Simulation summary

Q: What does r2SCAN-L give for orthorhombic TiNi$_6$Si$_2$Ge$_2$ (space group #38) (remark: doubtful: it includes the strain energy of another functional's geometry)?
A: The energy of mixing from Ni6TiGe4 and Ni6TiSi4 in the P-6m2 structure is -11.71 meV/atom.